First-principles data

compound  case  method  remark  electrostatic potential step (vacuum above minus below) [mV]
bilayer of GaSe-type In2SSe (S-In-In-Se from the bottom) in AbbA AccA stacking  sites lettered from the bottom, anions in capitals  rev-vdW-DF2  not checked against measurements  468.5
bilayer of GaSe-type GaInS2 (S-In-Ga-S from the bottom) on SnSe2 in AbC AbbA stacking  sites lettered from the bottom, anions in capitals, strained to a common lattice  HSE06-D3(BJ) on r²SCAN+rVV10 geometries  not checked against measurements  347.9
bilayer of BiTeCl (Te-Bi-Cl from the bottom) in AbC CbA stacking  sites lettered from the bottom, anions in capitals  rev-vdW-DF2  not checked against measurements  -2006.6
bilayer of GaSe-type GaInS2 (S-Ga-In-S from the bottom) on GaSe-type GaInS2 (S-In-Ga-S from the bottom) in AbbA BccB stacking  sites lettered from the bottom, anions in capitals  HSE06-D3(BJ) on r²SCAN+rVV10 geometries  not checked against measurements  4.3
single GaSe-type InS layer on a single SnSe₂ layer in parallel orientation and AbC AbbA registry  sites lettered from the bottom, anions in capitals, strained to a common lattice  HSE06-D3(BJ) on r²SCAN+rVV10 geometries  not checked against measurements  4.0
bilayer of GaSe-type In2SeTe (Se-In-In-Te from the bottom) in AbbA CbbC stacking  sites lettered from the bottom, anions in capitals  HSE06-D3(BJ) on r²SCAN+rVV10 geometries  not checked against measurements  505.9
a bilayer of GaSe-type GaInSe2 (Se-Ga-In-Se from the bottom) on SnSe2 in AbC BaaB stacking  sites lettered from the bottom, anions in capitals, strained to a common lattice  HSE06-D3(BJ) on r²SCAN+rVV10 geometries  not checked against measurements  -278.1
antiparallel bilayer of CdI2-type ZnCl2 on GaS midway between AbbA BaC and AbbA CbA stacking  sites lettered from the bottom, anions in capitals, strained to a common lattice  HSE06-D3(BJ) on r²SCAN+rVV10 geometries  not checked against measurements  63.6